DFT results

BiSrSbO₆ [#149]
functional: DFT-PBEsol
formation energy: -1.74 eV/atom